Task: estimate the HSE06 hybrid DFT result for a (010) slab of F3In2 (C2/m) (4.3 Å thick film).
Answer: electron affinity χ 3.23 eV